DFT results

r²SCAN+rVV10 run on short-circuited Ru(0001)/Pca2_1-Hf₀.₅Zr₀.₅O₂(111)/Ru(0001) heterostructure, 6 cation planes thick, ordered alloy, at -2% biaxial strain, hcp Ru strained to fit the film, abrupt single-domain model, polarization counted from cubic fluorite, at the interface that the polarization points toward (remark: not checked against measurements) finished: interfacial Hf–Ru contact density (Hf in the film, Ru in the electrode) = 13.8 per nm², shortest Hf(film)–Ru(electrode) distance = 2.98 Å, ⟨d⟩ of Hf(film)–Ru(electrode) contacts = 3.30 Å